First-principles data

| Crystal | Space group | Method | m_e* [m0] |
|---|---|---|---|
| GaAl5N6 | P31m | RPBE+D3 | 0.28 |